Within DFT (r2SCAN), monoclinic gallium chromium sulfide (GaCr₅S₈) (space group Cm, #8) is found to have a mean Bader basin volume (Ga) of 25.3 Å³, a mean Bader basin volume (Cr) of 9.5 Å³ and a mean Bader basin volume (S) of 23.3 Å³.
monoclinic thallium silver manganese bromide (Tl₂AgMnBr₆) (space group C2/m, #12) was studied in r2SCAN+U+rVV10, where its mean Bader basin volume (Tl) equals 32.1 Å³, its mean Bader basin volume (Ag) equals 17.6 Å³, its mean Bader basin volume (Mn) equals 11.2 Å³ and its mean Bader basin volume (Br) equals 32.8 Å³.